Within r2SCAN+rVV10, a (110)-oriented surface of AlNi$_{2}$Nb (P4/mmm) (5.9 Å thick film) is found to have a surface formation energy of 2.39 J/m^2.